{"compound": "BTi", "space_group": "No. 62", "system": "(102) surface plane", "method": "r2SCAN", "surface energy γ [J m⁻²]": 2.99}
{"compound": "Cu2S3Si", "space_group": "No. 14", "method": "PBEsol, quasi-harmonic to first order", "axial thermal expansivity in the c direction at 300 K from DFT-PBEsol [10⁻⁶/K]": 17.6}
{"compound": "Bi2O4Pd", "space_group": "No. 130", "method": "r2SCAN", "lattice thermal conductivity along the most conductive direction at 300 K (BTE, r2SCAN) [W/mK]": 5.66}
{"compound": "GeMgRb2Te4", "space_group": "No. 121", "method": "Boltzmann equation in r2SCAN+rVV10", "ratio of coherence conductivity κ_c to total lattice thermal conductivity κ_L at 300 K (BTE with the r2SCAN functional) [%]": 6.41, "κ_L,max/κ_L,min at 300 K (r2SCAN, BTE)": 2.08, "lowest directional κ_L at 300 K (r2SCAN, phonon BTE) [W/mK]": 0.82, "mean relative phonon linewidth at 300 K (BTE, r2SCAN) [%]": 1.99, "isotropically averaged lattice contribution to the thermal conductivity at 300 K (vdW-corrected r2SCAN) [W/mK]": 1.11}
{"compound": "calcium ferrite-type Al2MgO4", "method": "DD-r2SCANH", "calculated VBM–CBM gap [eV]": 9.18}
{"compound": "CdGeSr", "space_group": "No. 62", "method": "r2SCAN", "K_0 [GPa]": 49}
{"compound": "Bi2K4Zn", "space_group": "No. 166", "method": "HSE06", "calculated VBM–CBM gap [eV]": 1.01}
{"compound": "Pr4As3Se", "space_group": "Cmmm", "method": "r2SCAN with the coupling to phonons", "γ (r2SCAN, with SOC correction if any) [mJ/(mol K²)]": 5.20}